First-principles data

crystal; space group; system; method; result
chalcopyrite MgSnAs2; -; (110) face, 8.6 Å film; DFT (r2SCAN); calculated min. direct gap 1.302 eV
Ba2CuHgS4; P4/mmm, #123; As_S defect (5-fold site), 1 in 16; DFT (r2SCAN); substitution energy E_sub 2.2 eV
trigonal LiNbO3; -; (11-20) face, 5.2 Å film; DFT (LDA); ionization potential 6.5 eV
AuAg3In; R3m, #160; under +1.5% of biaxial strain in the (0001) plane; DFT-PBEsol; "lattice parameter along the a axis 3.024 Å; cell length c 34.39 Å"